First-principles data

At the vdW-DF-cx level, AlZr (P4/nmm) shows a near-Fermi-level density of states (DOS, window half-width ≈ 0.2 eV) of 0.873 states/eV per atom and an average band velocity magnitude at E$_{F}$ of 3.654 10⁵ m/s. According to LDA, trigonal Pb$_{2}$BO$_{3}$Br (P321) has an average electronic part of the relative permittivity of 4.644, a mean long-wavelength refractive index of 2.155 and a birefringence (n$_{e}$ − n$_{o}$) of -0.012. According to HLE17, tetragonal ordered Hg$_{0.5}$Zn$_{0.5}$O (I$\bar{4}$2d) has a calculated min. direct gap of 0.242 eV. At the CAM-B3LYP level, Mg5SSe4 (I4/mmm) (+0.75% biaxial strain in the (001) plane) (remark: doubtful: the k-mesh, or the interpolation on it, may be too coarse) shows a calculated E$_{gap}$ of 6.1 eV. According to PET-OMAD-S (machine-learned potential), rhombohedral KYIn$_{2}$Cl$_{6}$ (R3) has a heat of formation of -1.7 eV/atom. According to HSE06, trigonal Mo$_{3}$Cu$_{2}$Al$_{3}$ (P3m1) has a calculated E$_{gap}$ of 0.0 eV. According to rVV10, hexagonal F (fluorine) (P6$_{3}$/m) (external pressure of 1 GPa) (remark: without LO-TO splitting) has an ω$_{max}$(Γ) of 946 cm-1. At the PBEsol level, BaHfV2O8 (P-3m1) (+2% biaxial strain in the (10-10) plane, other dimensions held) shows a strain energy E$_{s}$ of 5.934 meV per atom and a direction-averaged in-plane stress σ$_{ip}$ (positive for tension) of 2.772 GPa. At the PET-OMat-S (machine-learned potential) level, triclinic La$_{3}$YS$_{8}$ (P1) shows a heat of formation of -1.8 eV/atom. According to HSEsol, rhombohedral Na$_{2}$PtI$_{6}$ (R$\bar{3}$) (uniaxially strained by +3% along [11$\bar{2}$0], zero transverse strain) has a calculated E$_{gap}$ of 1.6 eV. At the PBEsol level, orthorhombic ZrSe$_{2}$ (zirconium diselenide) (Pbca) (remark: without LO-TO splitting) shows an ω$_{max}$(Γ) of 259 cm-1. According to TM, Y4HfRu (P4/mmm) has a near-Fermi-level density of states (DOS, window half-width ≈ 0.2 eV) of 1.238 states/eV per atom.